Relaxed structures from a DFT study of C on Mg's site in MgZn3Se4 (P-43m)

They can include metastable forms and reference structures, such as a clean host or a free molecule. Learned potentials proposed many of the starting structures, and made any amorphous part.

A periodic cell (CMg5Se24Zn18, net moment 2 μB), relaxed in DD-RSH-CAM:
48
Lattice="-5.7376 -5.7376 5.7376 -5.7376 5.7376 5.7376 -5.7376 0 -11.4751" pbc="T T T"
Se -7.174 1.47 -7.324
Se -9.993 -1.392 -7.186
Zn -8.565 2.966 -5.909
Mg -5.724 0.078 -5.797
Zn -8.591 -2.814 -5.719
Se -10.053 -4.27 -4.459
Se -11.835 4.572 -4.547
Se -9.89 1.477 -4.354
Se -12.875 -1.415 -4.267
Se -7.118 -1.414 -4.318
Zn -11.359 -2.893 -2.952
Zn -5.711 -2.841 -2.896
Zn -14.324 0.005 -2.866
Zn -8.538 -0.006 -2.9
Zn -2.884 -0.013 -2.915
Zn -11.138 2.7 -2.68
Se -7.186 -4.235 -1.499
Se -9.974 -1.423 -1.479
Se -4.306 -1.391 -1.479
Se -12.898 1.546 -1.503
Se -7.183 1.51 -1.488
Se -15.779 -1.272 -1.412
Se -9.898 4.379 -1.45
Zn -8.563 -2.808 -0.018
Mg -11.454 0.04 -0.03
Mg -5.748 0.07 -0.001
Zn -8.54 2.919 0.019
Se -9.985 -4.225 1.438
Se -12.909 -1.425 1.416
C -2.068 -1.338 1.385
Se -9.974 1.493 1.442
Se -7.169 -1.412 1.496
Se -4.318 1.54 1.473
Se -7.149 4.319 1.474
Zn -2.905 -0.02 2.745
Zn -14.346 0.134 2.723
Zn -11.461 -2.811 2.842
Zn -5.643 -2.818 2.874
Zn -8.553 0.104 2.913
Zn -5.664 2.993 2.973
Se -7.285 -4.143 4.202
Se -9.979 -1.418 4.27
Se -7.214 1.616 4.343
Mg -11.471 0.05 5.712
Mg -5.748 0.082 5.72
Zn -8.619 -2.781 5.834
Zn -8.668 3.031 5.831
Se -10.002 1.481 7.196

A periodic cell (CMg5Se24Zn18), relaxed in DD-RSH-CAM with forces of up to 0.25 eV/Å left:
48
Lattice="-5.7376 -5.7376 5.7376 -5.7376 5.7376 5.7376 -5.7376 0 -11.4751" pbc="T T T"
Se -7.188 1.423 -7.307
Zn -8.548 2.911 -5.876
Zn -8.656 -2.83 -5.764
Mg -5.745 0.049 -5.751
Se -11.681 4.769 -4.735
Se -9.939 1.47 -4.354
Se -10.058 -4.293 -4.337
Se -7.184 -1.456 -4.313
Zn -11.449 -2.855 -2.922
Zn -5.699 -2.819 -2.874
Zn -8.553 0.003 -2.886
Zn -2.792 0.148 -2.826
Zn -11.139 2.664 -2.641
Se -7.161 -4.214 -1.458
Se -10.008 -1.419 -1.487
Se -4.278 -1.349 -1.49
Se -12.93 1.526 -1.497
Se -7.193 1.527 -1.496
Se -9.932 4.376 -1.454
Se -15.785 -1.374 -1.415
Zn -8.591 -2.8 0.002
Mg -11.457 0.042 -0.012
Mg -5.756 0.069 -0.01
Zn -8.526 2.943 0.031
C -1.836 -1.265 1.304
Se -10.004 -4.238 1.431
Se -12.928 -1.43 1.416
Se -9.984 1.521 1.435
Se -4.295 1.541 1.425
Se -7.187 -1.39 1.473
Se -7.16 4.363 1.483
Zn -2.912 -0.02 2.708
Zn -11.437 -2.804 2.839
Zn -14.285 0.119 2.804
Zn -5.828 -2.882 2.935
Zn -8.587 0.083 2.895
Zn -5.717 2.941 2.906
Se -4.274 -1.412 4.224
Se -10.003 -1.399 4.279
Se -7.225 1.591 4.339
Se -7.091 -4.33 4.384
Zn -8.544 -2.873 5.651
Mg -5.765 0.035 5.706
Mg -11.428 0.072 5.751
Zn -8.645 3.07 5.796
Se -7.208 -1.424 7.19
Se -9.993 1.578 7.215
Zn -8.636 0.038 8.579
